Simulation summary

PBEsol on HSE06 geometries predicts that the (V_Al + Sc_Al) complex in aluminum nitride (AlN) (charge -2, spin 1/2, about C1 symmetry, nucleus: Al with 4 N at 1.87 to 1.90 Å, 1.87 Å from the atom with the most spin, the higher in isotropic coupling's size of 2 such) (remark: the isotropic part lacks core polarization) has an a_iso(²⁷Al) of -21.7 MHz and a ²⁷Al anisotropic hyperfine constant b (A∥ = a + 2b) of 1.05 MHz.
r2SCAN on HSE06 geometries gives Ge on Al's site next to Hf on Al's site in α-Al2O3 in R-3c (charge +1, spin 1/2, about C3 symmetry, nucleus: Al with 6 O at 1.81 to 2.03 Å, 3.77 Å from the atom with the most spin, mean of 3 alike) (remark: this charge is never the stable one; the isotropic part lacks core polarization) an a_iso(²⁷Al) of 7.72 MHz and a ²⁷Al anisotropic hyperfine constant b (A∥ = a + 2b) of 0.90 MHz.
PBEsol on HSE06 geometries predicts that the (Al_Hf + Al_Hf) complex in ferroelectric orthorhombic hafnia (charge -1, spin 1/2, about C1 symmetry, nucleus: Al with 5 O at 1.87 to 2.18 Å, part of the defect, 2.73 Å from the atom with the most spin) (remark: this charge is never the stable one; the electron may be partly the host's own; the isotropic part lacks core polarization) has an a_iso(²⁷Al) of -4.17 MHz and a ²⁷Al anisotropic hyperfine constant b (A∥ = a + 2b) of 0.50 MHz.
PBEsol on HSE06 geometries gives the (Sn_Si + Al_Si) complex in low quartz (silica) (charge 0, spin 1/2, about C1 symmetry, nucleus: Al with 4 O at 1.69 to 1.82 Å, part of the defect, 1.82 Å from the atom with the most spin) (remark: HSE06, which gave the structure, may spread the hole too far; the isotropic part lacks core polarization) an a_iso(²⁷Al) of -24.7 MHz and a ²⁷Al anisotropic hyperfine constant b (A∥ = a + 2b) of 0.35 MHz.